Computed values

Formula & Symmetry & Method & E_mix (ref. Ca2Bi2O7 and Ca2Sb2O7, both Imma) [meV/atom] \\
\hline
Ca2BiSbO7 & #74 & HSE06 & 20.43 \\